RPBE on r²SCAN geometries predicts that Al on W's site in amorphous Ru46W28N26 (mean over sites) (remark: not checked against measurements; a learned potential made the glass; some hops end in hardly any well; only 1 site gave a value; sites were chosen for an easy hop of the host's atom) has a vacancy-mediated migration barrier into an adjacent W vacancy of 0.54 eV and an activation energy of the vacancy hop relative to that of W itself (difference in barriers minus vacancy binding) of -0.93 eV. HSE predicts that H on O's site in alpha-quartz GeO2 (P3121) (remark: a further charge may be stable; this method missed its lab check) has a highest stable charge state of 1 e and a lowest charge state that is stable of -1 e. optB88-vdW//rev-vdW-DF2 predicts that *MoO2Br2 → *MoO2Br + *Br on C2H5*-precovered Mo(110), 3.6 C2H5* nm⁻² (1.12 nm² cell) (remark: the same calculation in rev-vdW-DF2 missed its lab check on clean surfaces' barriers; the barrier may be too high, as the path starts above the reactants' lowest state; the saddle has no imaginary mode on a rigid slab; the layer rearranges into a higher form than its reference, and a lower one may exist) has a transition-state energy referenced to the vapor-phase reactant of -3.90 eV and a transition-state destabilization relative to the clean surface, both energies referenced to the gas (positive = less stable) of 1.22 eV. r²SCAN+rVV10 predicts that the reaction AlMe3 → AlMe2* + Me* (AlMe3 = trimethylaluminium) at a full inhibitor layer of butanethiol (bound by BuSH → C4H9S* + ½ H2; 5.7 per nm²), less one molecule per cell, on bare (0001) face of ruthenium (1.57 nm² cell) has a transition-state Bader charge of the reacting Al atom of 2.20 e and a transition-state Bader charge of the reacting C atom of -0.35 e. r²SCAN predicts that Fe substituting for Ga together with added H near the amorphous SiO2/amorphous InGaZnO4 interface (structural model 2) (4.1 Å into the amorphous InGaZnO4 from interface 1) (remark: one site in one model; not checked against measurements) has a H binding energy relative to interstitial H 5.0 Å into a-InGaZnO4, positive if bound, EF at midgap of a-InGaZnO4 of 0.29 eV and a H binding energy relative to interstitial H 5.0 Å into a-InGaZnO4, positive if bound, EF at the CBM of a-InGaZnO4 of 0.29 eV. rev-vdW-DF2 on r²SCAN+rVV10 geometries gives one Zr atom on suspended graphene containing a single C vacancy (remark: the same calculation in r2SCAN+rVV10 missed its lab check) an Eb at the lowest-energy site, relative to the free atom (positive = bound) of 8.71 eV, an energy at the top of the pass-through barrier, relative to the atom far from the sheet of -3.69 eV, an energy at the global minimum site vs. adatom on the pristine sheet of -6.56 eV and a saddle-point energy for permeation through the sheet, relative to an adatom on the pristine sheet of -1.54 eV. ωB97M-V//ωB97X-D3(BJ) gives the gas-phase dissociative ionization e⁻ + SnH2Ph → SnHPh⁺ + H + 2 e⁻ (remark: not checked against measurements) a thermodynamic threshold energy at 0 K of 9.77 eV. transition-state theory on rev-vdW-DF2//r²SCAN+rVV10 gives tetrakis(dimethylamido)hafnium adsorbed on (2×1)-O/W(110) with 1/2 ML of O at 3-fold sites (1.13 nm² cell, gas at 10 Pa) (remark: not checked against measurements; the adsorbed molecule has a nearly broken bond) a log10 of the equilibrium site occupancy (fraction of sites) by the intact molecule at 250 °C, neglecting reactions of 0.0.